Simulation summary

Q: What does r2SCAN give for an extra W atom in phosphosilicate glass with one P to eight Si (charge 0, mean over cells' lowest sites) (remark: the glass is a bond-switching model)?
A: The QB(W) is 2.44 e and the N↑ − N↓ is 0.0 μ_B.

Task: estimate the r2SCAN on r2SCAN+rVV10 geometries result for a W atom (in F5W; bonded to 5 F, and to As of the surface) of the adsorbed product of the step WF6 → WF5* + F* on pristine InAs(110) (coverage 0.64 per nm²) (remark: the product may have lower forms; less sure, as electrons probably drifted into a level that the hole pulls down).
Answer: Bader charge on W in the core-hole state, including the charge of the hole 2.57 e and adsorbate Bader electron gain in the core-hole state (overstates charge transfer) 1.06

Task: estimate the r2SCAN on r2SCAN+rVV10 geometries result for a W atom (in F6W; bonded to 6 F, and to O of the surface) of reacted WF6 (split into F5W (on O and Zn) and F (on Zn)) on fluorinated wurtzite ZnO(10-10) slab, 11.9 F per nm² (coverage 0.75 per nm²) (remark: the surface is metastable, as it has a lower form; other products may be lower; less sure, as electrons probably drifted into a level that the hole pulls down).
Answer: Bader charge on W in the core-hole state, including the charge of the hole 3.10 e and adsorbate Bader electron gain in the core-hole state (overstates charge transfer) 0.61